At the PBE0 level, SrAl2TiO6 (space group R32, #155) (P = 12 GPa) shows a calculated band gap of 3.98 eV.

According to PBE+D3(BJ), SnSSe (space group Cm, #8) (-1% strain applied along the [010] axis) has a directionally averaged hole effective mass (harmonic mean) of 0.535 m₀.

According to MACE-MPA-0 (machine-learned potential), MgCuO2 (space group P3m1, #156) has a G_Hill of 28.32 GPa, a VRH Young's modulus of 78.91 GPa, a single-crystal elastic constant C11 of 178.7 GPa, a single-crystal elastic constant C12 of 121.6 GPa, a single-crystal elastic constant C13 of 94.18 GPa and a single-crystal elastic constant C33 of 146.6 GPa.

At the DFT-PBE level, InSc3N4 (space group P-6m2) shows a mass per unit volume of 4.554 g cm⁻³, a ⟨dNN⟩ of 2.159 Å, a cell parameter a of 3.739 Å, a c of 9.207 Å and a Sc-site bond length averaged over the 4 nearest neighbours of 2.179 Å.

According to RPBE, a sheet of CdMgCl4 has a calculated band gap of 4.24 eV.

According to DFT-PBEsol, Fe3Ni (space group P4/mmm, #123) has a density of states within about 0.2 eV of the Fermi energy of 1.150 states/eV per atom, a mean Fermi speed of 2.363 10⁵ m/s, a spin polarisation of the electronic states near the Fermi level of -55.11 % and a maximum local spin moment of 2.582 μB.

At the DFT-PBEsol level, Hf2CoNiSi2 (space group R3m, #160) (+0.5% strain applied along the [0001] axis) shows a density of states within about 0.2 eV of the Fermi energy of 1.231 states/eV per atom, a spin polarisation of the electronic states near the Fermi level of -19.65 %, a maximum local spin moment of 0.301 μB, an E(ε) − E(0) of 0.133 meV per atom and a σ (uniaxial, tension positive) of 0.627 GPa.

At the PBE+D3(BJ) level, InB5N3P3 (space group Amm2, #38) shows a formation energy of 0.16 eV per atom.

At the DFT-PBEsol level, B3PSb2 (space group P3m1, #156) shows a formation energy of 0.23 eV per atom.

According to DFT-PBEsol, Ba2STe (space group R-3m, #166) (under biaxial strain of +1.5% in the (0001) plane) has a V/N of 37.1 A^3/atom.

At the r²SCAN+rVV10 level, AlBN2 (space group Pmm2) shows a me* of 0.47 m₀.

At the PW91 level, a freestanding sheet of lead(II) chloride (uniaxial strain εxx = +1%, x ∥ shortest lattice vector) shows a calculated band gap of 3.04 eV.

At the DFT-PBEsol level, Ta5WN6 (space group R3, #146) (P = 6 GPa) (remark: doubtful) shows a density of states within about 0.4 eV of the Fermi energy of 0.380 states/eV per atom.

At the DFT-PBEsol level, Mg2ZnO3 (space group P-3m1) (+1% biaxial strain in the (11-20) plane, other dimensions held) shows a lowest zone-centre optic mode frequency (negative when imaginary) of 130.0 1/cm and a ⟨ε∞⟩ of 3.759.

According to PBE+D3(BJ), Mo2Se3Te (space group P3m1, #156) ((0001) plane strained biaxially by -2.25%, remaining dimensions unchanged) has a ⟨dNN⟩ of 2.547 Å, a shortest Mo–neighbor distance in the first coordination shell of 2.512 Å and a largest Mo–ligand distance in the first coordination shell of 2.694 Å.

At the HSE06@PBE level, CaGa4O7 (space group C2/c, #15) (-2% strain applied along the [001] axis) shows a calculated minimum direct band gap of 4.101 eV.

At the DFT-PBE level, bcc strontium shows a density of states within about 0.2 eV of the Fermi energy of 1.256 states/eV per atom, a mean Fermi speed of 2.726 10⁵ m/s, a G_Hill of 6.44 GPa, a VRH Young's modulus of 16.38 GPa, a single-crystal elastic constant C11 of 14.29 GPa and a single-crystal elastic constant C12 of 10.82 GPa. As measured, Sr (Fm-3m) has a shear modulus of 6.03 GPa and a Young's modulus of 15.7 GPa.

At the PBE+D3(BJ) level, ZrSnS4 (space group P2/m, #10) (remark: without LO-TO splitting) shows an ω_max(Γ) of 328 1/cm.

According to rigid-ion Morse (force field), SrCaTi2O6 (space group Cmcm, #63) (under biaxial strain of -0.75% in the (010) plane) has an E(ε) − E(0) of 1.025 meV per atom and a half-trace of the in-plane stress tensor (compression negative) of -1.873 GPa.

At the MACE-MPA-0 (machine-learned potential) level, Ga2NAs (space group R3m, #160) (shear strain of +0.75% between the [11-20] and [0001] directions) shows an E(ε) − E(0) of 0.096 meV per atom and a stress in shear of 0.238 GPa.

At the PET-OMat-S (machine-learned potential) level, Sr2HfMnO6 (space group P4/mmm, #123) (remark: not the ground state) shows a V/N of 13.1 A^3/atom.

At the PET-OMat-S (machine-learned potential) level, VSiC2 (space group P3m1, #156) shows a bulk modulus B0 of 196 GPa.

At the PBE+U level, ScNiO3 (space group Pnma, #62) shows a net spin moment of 0.60 Bohr magnetons per atom.

According to DFT-r2SCAN, BaCaNb2O6 (space group P4/mmm) has a mass per unit volume of 5.747 g cm⁻³, a ⟨dNN⟩ of 2.175 Å, a cell parameter a of 4.049 Å, a c of 8.091 Å and a Nb-site bond length averaged over the 6 nearest neighbours of 2.024 Å.